According to r2SCAN, BaPd2SnAs [#129] has a magnetic moment per atom of 0.0 μB/atom.

At the r2SCAN level, Na2VO3 [Pnma] (remark: the magnetic order is undecided) shows a magnetic moment per atom of 0.2 μB/atom.

At the optB88-vdW level, Ti2FeSi2 [#12] shows a magnetic moment per atom of 0.0 μB/atom.

According to r2SCAN, Y4Pt3Ga [Pmm2] has a magnetic moment per atom of 0.0 μB/atom.

At the r2SCAN+rVV10 level, Nd4ZnTe3 [Cmmm] (remark: 4f moments left out) shows a magnetic moment per atom of 0.0 μB/atom.

At the vdW-DF-cx level, LaNbSi [#129] shows a magnetic moment per atom of 0.0 μB/atom.

At the r2SCAN level, Rb2Na2TiO4 [I-42m] shows a magnetic moment per atom of 0.0 μB/atom.

At the r2SCAN+rVV10 level, RbSc3Te4 [#194] shows a magnetic moment per atom of 0.0 μB/atom.

At the r2SCAN+rVV10 level, Hf4N [#64] shows a magnetic moment per atom of 0.0 μB/atom.

According to r2SCAN, Ba2GdO4 [#139] has a magnetic moment per atom of 0.9 μB/atom.

According to r2SCAN, TiAsTe [#71] has a magnetic moment per atom of 0.0 μB/atom.

At the r2SCAN level, VCo2Ni [#166] shows a magnetic moment per atom of 0.3 μB/atom.

According to r2SCAN, La6BO6N3 [Cmcm] has a magnetic moment per atom of 0.0 μB/atom.

At the r2SCAN+rVV10 level, HgGa4P4Se [#160] shows a magnetic moment per atom of 0.0 μB/atom.

According to r2SCANh, barium pyrovanadate [#2] has a magnetic moment per atom of 0.0 μB/atom.

According to r2SCAN+rVV10, FeCo5Ga2 [#139] has a magnetic moment per atom of 1.4 μB/atom.